First-principles data

gaseous SiHEt, name: ethylhydridosilicon / binary-encounter-Bethe (BEB) theory on Hartree-Fock orbitals with an ωB97M-V threshold (remark: this method missed its lab check) / peak electron-impact total ionization cross section (TICS): 9.75 Å²
zb-AlN:Be,Si with Be on 8.33% and Si on 8.33% of cation sites, 0 GPa, Al40Be4Si4N48 quasirandom supercell, single configuration / r2SCAN+rVV10 / effective coordination number of N: 3.9 / average length of bonds to N: 1.865 Å
reaction Ru(dmbd)(CO)3* → Ru(CO)3* + dmbd* on Al-terminated RuAl(100) precovered with 22.3 Ru per nm², 1.61 nm² cell, dmbd: 2,3-dimethylbutadiene / optB88-vdW//rev-vdW-DF2 (remark: the same calculation in rev-vdW-DF2 missed its lab check on clean surfaces' barriers; the surface itself rearranges; the layer rearranges into a higher form than its reference, and a lower one may exist; the search may have missed a lower arrangement of the layer; no saddle was found on the path) / peak energy of the proposed reaction pathway with respect to the gaseous reactant: -5.03 eV
6-cation-layer free-standing (100) slab of α-PbO2-structured TiO2 (Pbcn), 1 adsorbed H2O per face per 27 Å² surface unit cell, indices based on a 4.5 × 5.5 × 4.9 Å unit cell / one-shot HSE06 on r2SCAN+rVV10 orbitals and geometries (remark: not checked against measurements; these methods wrongly put other TiO2 phases below rutile) / energy above the bulk rutile polymorph (P42/mnm) plus free H2O at 0 K: 135.1 meV per cation / bulk energy of the corresponding polymorph with respect to rutile (P42/mnm): -8.7 meV per cation
vapor-phase conversion of WBr5 and AlI3 into WBr4I and AlBrI2 by exchange of ligands / collision-limit rate theory on ωB97M-V//ωB97X-D3(BJ) (remark: not checked against measurements; no saddle was found, and the real rate may be far lower; strong spin-orbit coupling is left out) / log10 rate constant (upper bound, cm3 molecule-1 s-1, 100 °C, high-P limit): -9.9 / log10 rate constant (upper bound, cm3 molecule-1 s-1, 200 °C, high-P limit): -9.8 / log10 rate constant (upper bound, cm3 molecule-1 s-1, 300 °C, high-P limit): -9.8 / log10 rate constant (upper bound, cm3 molecule-1 s-1, 400 °C, high-P limit): -9.8
the reaction Al(CH3)3Cl* → Al(CH3)3* + Cl* on W(110) / harmonic transition-state theory on rev-vdW-DF2 (remark: this method missed its lab check on barriers; a bond is so stretched that an adsorbate may be little more than its pieces; only an estimate, as no saddle converged; further bonds break past the saddle) / log₁₀ of the forward rate constant k_f (s⁻¹) at 200 °C: 9.9 / log₁₀ of the forward rate constant k_f (s⁻¹) at 300 °C: 10.3 / log₁₀ of the forward rate constant k_f (s⁻¹) at 400 °C: 10.6
ZrN (Fm-3m), interstitial Os / RPBE on r2SCAN geometries (remark: not checked against measurements; it pushes an atom of N off its site) / solution energy of Os relative to bulk Os: 9.54 eV
AuSn (P6_3/mmc), mode I cleavage on (10-10), isotypic with NiAs, fracture between layers 1.26 Å apart, Sn exposed on both fracture faces / r²SCAN / traction at a rigid opening displacement of 0.15 Å: 5.50 GPa / traction at a rigid opening displacement of 0.3 Å: 7.96 GPa / traction at a rigid opening displacement of 0.45 Å: 8.66 GPa / traction at a rigid opening displacement of 0.6 Å: 8.42 GPa / traction at a rigid opening displacement of 0.8 Å: 7.45 GPa / traction at a rigid opening displacement of 1.05 Å: 6.07 GPa
Ga-Zn-O in the amorphous phase (Ga:Zn at. ratio 2:1), Zn atom (bonded to 4 O; 3.94 Å from the defect) at interstitial H (charge -1; as a hydroxyl; nearest metals Zn at 2.3 Å, Ga at 2.4 Å, Ga at 2.5 Å, Zn at 2.6 Å and Ga at 3.3 Å) / r²SCAN (remark: not checked against measurements; a learned potential made the glass; it may ionize in a larger cell; metals trap two of the electrons; without the cell's charged background, about 0.2 eV higher per unit of positive charge; with the core hole its sign may differ) / Zn 1s binding energy shift without final-state effects, relative to the Zn average in the defect-free film: 0.26 eV / Zn 1s binding energy shift without final-state effects, relative to the same atom in the absence of the defect: -0.30 eV
dissociation of Rh(acac)(CO)2* into Rh(CO)2* and acac* on Rh(211) holding 11.2 B adatoms per nm², 1.78 nm² cell, acac: acetylacetonate / RPBE//rev-vdW-DF2 (remark: no saddle, and the path may rise further) / peak energy of the proposed reaction pathway with respect to the gaseous reactant: -0.21 eV
anion-substituted t-phase ZrO2 (P42/nmc) with 3.12% N and 3.12% Cl on anion sites, Zr32O60N2Cl2 supercell, cell shape and volume relaxed to zero stress / HSE06 on r2SCAN+rVV10 geometries (remark: not checked against measurements; the tetragonal cell is distorted, and is tetragonal only on average) / E_HOMO − E_HOMO(polar Pca2_1 phase), anion-aligned: -0.07 eV / E_CBM − E_CBM(polar Pca21 phase), aligned at the anions: 0.10 eV
MoC (molybdenum monocarbide) (P-6m2), Ge dissolved, chemical-potential range limited by precipitation of the pure elements or by vacancies forming spontaneously, without other compounds as competing phases / optB86b-vdW on r2SCAN geometries (remark: the same calculation in r2SCAN missed its lab check; this route is in doubt) / equilibrium activation energy for diffusion by the Mo vacancy mechanism, relative to its most stable site (Mo-rich limit): 10.02 eV / equilibrium activation energy Q for diffusion via Mo vacancies in the C-rich limit, measured from its lowest-energy site: 8.67 eV
Al3Zr (zirconium trialuminide) (I4/mmm), freestanding [100]-oriented nanowire, 0.94 nm in diameter,, D0₂₃ structure, 16 atoms per repeat unit, composition Al12Zr4 / r²SCAN (remark: not checked against measurements; magnetic here, unlike the bulk, perhaps spuriously) / energy ΔE above the bulk crystalline phase (T = 0 K): 0.916 eV atom⁻¹ / energy relative to bulk, normalised to the nominal surface area (T = 0 K): 2.00 J/m^2
Cu (copper) (Fm-3m), cleavage fracture on a (100) plane decorated with Sc_Cu substitutional defects, Sc areal density 3.92 nm⁻², i.e. 1 per 4 in-plane primitive cells, uncharged cell, interlayer spacing 1.79 Å at the cut / r2SCAN+rVV10 on r2SCAN geometries (remark: not checked against measurements) / relaxed cleavage energy (sum over both faces): 3.61 J/m^2
ordered Mg0.125Zn0.875Se (F-43m), Y(Mg) center, ordered alloy, elemental reference states for all atomic chemical potentials / rev-vdW-DF2 with HSE06 band edges (remark: not checked against measurements) / defect formation enthalpy with the Fermi energy at midgap: -0.51 eV / stable charge state q at midgap E_F: 1 e
monoclinic hafnium oxide (P2_1/c), (N(i)–Sn(Hf)) defect complex, charge 0, spin 1/2, about C1 symmetry, nucleus: N with 1 O at 1.32 Å, 1 Sn at 2.09 Å and 2 Hf at 2.25 to 2.41 Å, part of the defect and with the most spin / HSE (remark: the sign means little, as η is near 1) / ¹⁴N NQCC: 3.92 MHz / nuclear quadrupole coupling asymmetry η: 0.96
InSb (indium antimonide), Re(In) center / r2SCAN+rVV10 / net atomic charge of Re from Bader analysis, defect charge state +1: 0.04 e / net atomic charge of Re from Bader analysis, defect charge state 0: 0.00 e
tetragonal SrTiO3 (I4/mcm), Al on Ti's site next to interstitial H, charge +1, spin 1/2, about C1 symmetry, nucleus: O with 1 Al at 1.89 Å, 1 Ti at 2.17 Å and 2 Sr at 2.67 to 2.81 Å, with the most spin / r2SCAN on HSE06 geometries (remark: some of the distortion may be the host's own) / ¹⁷O nuclear quadrupole coupling e²Qq/h: -7.75 MHz / Voronoi spin population of the atom: 0.464 electrons
NiSi (nickel monosilicide) (Pnma), defect complex of As_Si with off-centre O_Ni, MnP-type lattice, 96-site simulation cell, pair at r = 2.91 Å, nominal site separation 2.26 Å, coordination shells share no host atoms, 3 Si around O / PBEsol on rescaled r2SCAN geometries (remark: not checked against measurements; may include binding to the vacancy beside O) / E_b (positive if bound): 0.495 eV
vacuum-separated ZrO2 (001) slab containing 6 cation planes and constructed from the non-centrosymmetric orthorhombic structure (space group Pca2_1), P ∥ c, 1×2 supercell of area 53 Å², 2 OH⁻/H⁺ adsorbate pairs on the +/− polar faces, 2 La on Zr sites plus 1 V_O, dopants in the first cation layer at the + face / r2SCAN on r2SCAN+rVV10 geometries (remark: not checked against measurements) / La dopant formation energy with hexagonal La2O3 as source and monoclinic ZrO2 as sink: -0.741 eV per La
the aqueous cleavage of the Si-O bond of SiF3-OSiH3 (a cluster model of SiO2) by water, 1 further explicit water, in pure water, associative path / ωB97M-V/SMD//B3LYP-D4 (remark: this method missed its lab check; no saddle was found, so a constrained structure stands in for it) / relative electronic energy of TS1 (Si–O bond forming, separated reactants = 0): -18.3 kJ mol⁻¹
OH- and H-passivated Ge(100)-2×1 (one of each per dimer, OH lining one side of the row and H the other), C atom (in C5H2F6O2; bonded to 2 C and O) of reacted hexafluoroacetylacetone (enol) (turned into C5H3F6O3 (with OH from the slab, on Ge)), at a coverage of 0.78/nm² / r2SCAN on r2SCAN+rVV10 geometries (remark: other products may be lower; less sure, as electrons probably drifted into a level that the hole pulls down) / Bader charge on C in the core-hole state, including the charge of the hole: -0.54 e / adsorbate Bader electron gain in the core-hole state (overstates charge transfer): 0.19
SiHCl2 adsorbed on Si-terminated IrSi(011) (axes b < a < c) precovered with 5.1 F per nm², 1.57 nm² cell / RPBE//rev-vdW-DF2 (remark: the same calculation in rev-vdW-DF2 missed its lab check on clean surfaces; an adsorbed state may be short-lived) / change in adsorbate binding energy from the clean surface (positive = weakened, negative = strengthened): 0.81 eV
amorphous InGaZnO_x (In/Ga/Zn molar ratio 2/1/3), O atom (bonded to 1 In, 1 Ga and 1 Zn at 1.87 to 2.12 Å), defect-free quenched configuration #4 / r2SCAN with semicore states (remark: such values missed their lab check; a learned potential made the glass) / C_Q(¹⁷O): 5.74 MHz
AlN (aluminum nitride), (Si(Al)–Ca(Al)) defect complex, C1 geometry, q = +1 / RPBE at r2SCAN's lattice / average distance between the defect Si atom and 2 neighboring N atoms: 1.749 Å
NH2/NH-terminated β-Si3N4(0001) (6.0 NH2 nm⁻², 6.0 NH nm⁻²), band of the antisymmetric Si-N stretch of NH bonded to two Si (one mode per cell) at the reacting site after the step N-H* + HfBr4 → N-HfBr3* + HBr, simulation cell of 1.5 nm² / GGA-PBEsol (remark: not checked against measurements; the product may have lower forms; rough, from few k-points) / I_IR per cell (in-plane, x + y): 390 km/mol
clean MgO(100) surface, ordered monolayer of the sulfonic acid C10H5F17O3S (R-SO3H → RSO3* + H*, R = 1H,1H,2H,2H-perfluorodecyl, H* on a surface anion), 2.84 molecules/nm², 1 per cell / rev-vdW-DF2 (remark: not checked against measurements) / energy change per molecule on reaction of the gas with the uncoated surface (negative if energy is released): -2.71 eV / ΔE_rxn per unit area (vs uncoated surface + gas, negative if exothermic): -7.7 eV/nm²
bixbyite indium oxide, (V(In)–Zr(In)) defect complex, charge -1, spin 1/2, on the In site with 6 O at a mean 2.18 Å and the In site with 6 O at a mean 2.19 Å, about C1 symmetry, nucleus: O with 4 In at 2.14 to 2.27 Å, 2.67 Å from the atom with the most spin / PBEsol on HSE06 geometries (remark: this charge is never the stable one) / ¹⁷O hyperfine coupling (A_xx + A_yy + A_zz)/3: -0.71 MHz / electron–nuclear dipolar coupling constant T for ¹⁷O (A∥ = A_iso + 2T): -10.5 MHz / ¹⁷O nuclear quadrupole coupling e²Qq/h: 1.76 MHz / Voronoi spin population of the atom: 0.062 electrons
cubic yttrium oxide (Ia-3), O(i) center, net magnetization 0 μB (q = 0), 1 μB (q = -1), metastable geometry for q = 0 / HSE (remark: a lower electronic state was found; one charge is never the lowest (negative U); one vibration describes it poorly; such values missed their lab check) / Huang–Rhys factor for lattice relaxation after the charge-state change -1 → 0, evaluated in charge state 0: 62 / energy of the effective phonon mode at charge 0, 1D configuration coordinate for the 0/-1 transition: 44 meV / energy of the effective phonon mode at charge -1, 1D configuration coordinate for the 0/-1 transition: 32 meV
Si0.5Ge0.5(100)-(2×1), with one Cl on each dimer atom, etch step Cl2(g) → Cl (held as an anion, near the surface but with no covalent bond to it) + Cl (on a further Ge and a further Si), with the surface's Ge-Si parted (the first reaction of Cl2 near the Si-Ge back bond of (*Ge)2(*GeCl)SiCl), near the site: one Ge that starts bonded to Si at 2.38, Ge at 2.44, Ge at 2.44 and Ge at 2.45 Å, 1.22 nm² cell / transition-state theory on rev-vdW-DF2//r2SCAN+rVV10 (remark: r2SCAN+rVV10 missed its lab check on barriers; another bond may react more easily; one random arrangement of the alloy) / log10 reaction rate (s⁻¹ per free site, from gas, 1 Torr, 25 °C): -1.7 / log10 reaction rate (s⁻¹ per free site, from gas, 1 Torr, 250 °C): 0.0 / log10 reaction rate (s⁻¹ per free site, from gas, 1 Torr, 600 °C): 1.1 / log10 of the rate constant in s⁻¹ for reaction from the adsorbed state at 25 °C: 4.7 / log10 of the rate constant in s⁻¹ for reaction from the adsorbed state at 250 °C: 7.7
N2H4 on ruthenium(10-15) with a chd precoverage of 1.2 per nm², 1.69 nm² cell, chd: 1,3-cyclohexadiene / optB88-vdW//rev-vdW-DF2 (remark: the same calculation in rev-vdW-DF2 missed its lab check on clean surfaces) / adsorption energy, with more negative values meaning stronger binding: -1.59 eV
the reaction cyclo[C(CH3)CH(O)CHCHCH]* → cyclo[C(CH3)CH(O)CHCCH]* + H* on Ir(100) / optB88-vdW//rev-vdW-DF2 (remark: the same calculation in rev-vdW-DF2 missed its lab check) / activation barrier relative to the adsorbed reactant: 0.95 eV